Computed values

fluorinated m-HfO₂(1̄11) with 18.3 F/nm², reaction Hf(NMe2)3* + F* → Hf vacancy + HfF(NMe2)3(g) at a top Hf atom (originally bonded to 6 F; already out on the surface, 6.3 Å from its lattice site), 1.31 nm² supercell with the surface rebuilt by ωB97M-V//r2SCAN+rVV10 (remark: not checked against measurements; the last uptake includes an O atom's return to its site; the surface has many rebuilt forms, and lower ones may exist; the surface is metastable, as it has a lower form) -> desorption energy (E_des) of the etch product 2.88 eV